Computed values

We ran HSE06 on r2SCAN geometries on an O atom (bonded to 3 Ga; to 1 In and 2 Ga without the defect; 3.23 Å from the defect) at interstitial H (charge +1; as a hydroxyl; nearest metals Ga at 2.3 Å, Ga at 2.5 Å, In at 2.7 Å, In at 3.1 Å and In at 3.3 Å) in amorphous In-Ga oxide (In:Ga = 2:1) (remark: such values missed their lab check; a learned potential made the glass; includes a lasting rearrangement of the glass) and found that its ¹⁷O NMR quadrupolar coupling parameter C_Q is 5.72 MHz.
We ran r2SCAN meta-GGA on titanium disilicide (TiSi<sub>2</sub>) (Fddd, No. 70) (C54 phase, b < a < c, (001)[010] shear, all other stress components relaxed) (remark: past the first instability in r2SCAN) and found that its lowest vibrational frequency of a small supercell strained 24.5% in shear (rigid translations removed, imaginary shown as negative) is 1.68 THz.
We ran RPBE on r2SCAN+rVV10 geometries on 1H-MoS<sub>2</sub> monolayer, free-standing, with two side-by-side S vacancies in the upper S plane and one Mo atom (remark: not checked against measurements; from below, a trap on the path costs more to leave) and found that its out-of-plane diffusion barrier across the sheet from the top side, from the landing site is 2.99 eV and its E<sub>a</sub> for penetration of the sheet from below, from the landing site is 0.70 eV.
We ran ωB97M-V//r2SCAN+rVV10 on the ligand transfer F* + Hacac → acac* + HF, which hands acac to a top Ga atom (originally bonded to 3 F and 2 O) on fluorinated β-Ga<sub>2</sub>O<sub>3</sub>(010) with 11.6 F/nm² (surface area of 1.37 nm² per cell) (remark: r2SCAN+rVV10 missed its lab check on barriers; a lower path may exist; the saddle may be that of another motion; the surface is metastable, as it has a lower form) and found that its intrinsic barrier from the adsorbed state is 0.89 eV, its energy of the TS referenced to the separated reactants is -1.16 eV, its reverse activation energy from the adsorbed products is 0.43 eV and its overall activation energy with desorption included, taken as the largest climb from any state to a later one is 1.14 eV.
When hexanethiol adsorbed on Mo (110), bare (A = 1.12 nm² per cell) is calculated with transition-state theory on r2SCAN+rVV10, the activation energy for molecular desorption from the Arrhenius equation at 250 °C is 2.20 eV, the log10 of the attempt frequency for molecular desorption in s⁻¹ at 250 °C is 18.5, the common logarithm of k<sub>des</sub> in s⁻¹ for the molecularly adsorbed species leaving intact at 150 °C is -7.8, the common logarithm of k<sub>des</sub> in s⁻¹ for the molecularly adsorbed species leaving intact at 250 °C is -2.7, the common logarithm of k<sub>des</sub> in s⁻¹ for the molecularly adsorbed species leaving intact at 350 °C is 0.7 and the common logarithm of k<sub>des</sub> in s⁻¹ for the molecularly adsorbed species leaving intact at 450 °C is 3.1.
We ran rev-vdW-DF2 on r2SCAN+rVV10 geometries on 1H-MoS<sub>2</sub> monolayer, free-standing, with one top-side S point vacancy and one Ru atom (remark: the same calculation in r2SCAN+rVV10 missed its lab check) and found that its maximum binding energy over all sites, relative to the free atom (positive = bound) is 4.99 eV, its energy of the transition state for crossing the sheet, with the free atom as zero is -1.19 eV, its energy at the global minimum site vs. adatom on the pristine sheet is -1.79 eV and its energy change from an adatom on the pristine sheet to the transition state for crossing the sheet is 2.00 eV.
We ran HSE06 on r2SCAN geometries on an O atom (neighbours Ga at 1.90 Å (which has 4 O), In at 2.08 Å (5 O), In at 2.09 Å (4 O); 3.0 Å from the defect) at an O vacancy (charge +1; the missing O was bonded to 1 In and 2 Ga; nearest metals In at 1.7 Å, Ga at 1.8 Å, Ga at 2.3 Å, Ga at 3.2 Å and Ga at 3.6 Å) in low-density amorphous InGaZnO<sub>4</sub> (4.75 g/cm³) (remark: not checked against measurements; a learned potential made the glass; this form is never the stable one in HSE06) and found that its Fermi contact coupling A<sub>iso</sub> of ¹⁷O is -97.0 MHz, its ¹⁷O hyperfine tensor eigenvalue closest to zero is -87.0 MHz, its intermediate-magnitude principal value of the ¹⁷O hyperfine tensor is -87.0 MHz and its oxygen-17 principal hyperfine parameter A of largest magnitude is -116 MHz.
We ran rev-vdW-DF2//r2SCAN+rVV10 on imidazole adsorbed on hydroxylated anatase TiO2(001), with 4.7 terminal OH per nm² (associative (non-dissociative) adsorption at 0.78 nm⁻²) (remark: not checked against measurements; the real surface's reconstruction is left out) and found that its adsorption energy (negative if bound) is -1.02 eV.
When the oxidative addition reaction RuCl4 + NH3 → RuH(NH2)Cl4 in the gas phase is calculated with ωB97X-D3(BJ) (remark: spin-contaminated; a species has a lower, rearranged form; a species is a high-lying triplet, not what would really form), the Hirshfeld atomic charge q(Ru) in the product is 0.56 e.
When the gas-phase dissociative electron attachment e⁻ + n-C3F7 → CF3CF2CF + F⁻ (parent molecule: heptafluoropropyl radical) is calculated with r2SCAN-D4//ωB97X-D3(BJ) (remark: not checked against measurements), the thermochemical threshold E<sub>th</sub>(0 K) is 1.87 eV.
We ran optB86b-vdW on r2SCAN geometries on Ge diffusing by the vacancy mechanism in tantalum disilicide (TaSi<sub>2</sub>) (P6<sub>2</sub>22, No. 180) (substitutional on the Si site, paired with V_Si) (remark: the same calculation in r2SCAN missed its lab check) and found that its extrinsic diffusion activation energy (fixed vacancy concentration) is 0.67 eV.
We ran ωB97X-D3(BJ) on gaseous BH2(AsH3)⁻ (singlet, rearranged, anion of: (arsine)dihydridoboron) and found that its q<sub>Hirshfeld</sub>(B) is -0.23 e.
We ran PBE0-D3(BJ)//ωB97X-D3(BJ) on the gas-phase dissociative electron attachment e⁻ + (SiMe2O)3 → C6H17O3Si3⁻ (SMILES [CH2][Si]1(C)O[Si](C)(C)O[Si](C)(C)O1) + H (parent molecule: hexamethylcyclotrisiloxane) (remark: not checked against measurements) and found that its thermochemical threshold E<sub>th</sub>(0 K) is 2.98 eV.
When tetragonal (P42/nmc) HfO<sub>2</sub> co-doped with La on 6.25% and Ce on 3.12% of the cation sites, with compensating vacancies on 1.56% of the O sites (zero stress, one Hf<sub>29</sub>La<sub>2</sub>CeO<sub>63</sub> special quasirandom structure (SQS)) is calculated with GGA-PBEsol (remark: not checked against measurements; the tetragonal cell is distorted, and is tetragonal only on average), the direction-averaged optical permittivity is 5.25.
When the gas-phase reaction SiCl2(OH)2 → SiCl(OH)2 + Cl is calculated with PBE0-D3(BJ), the ΔH<sub>diss</sub>(298 K) of the bond is 468.5 kJ mol⁻¹ and the ΔS<sub>rxn</sub> at 298 K and 1 bar is 146 J/(mol K).
When cleavage through a sheet of As on Rh sites in the (111) plane of Rh (Fm-3m) (4.0 As per nm² or 1 per 4 primitive cells of the plane, neutral cell, cut between atomic planes 2.19 Å apart) is calculated with r2SCAN+rVV10 on r2SCAN geometries (remark: not checked against measurements), the relaxed W<sub>sep</sub> (total for the two surfaces) is 4.44 J/m^2.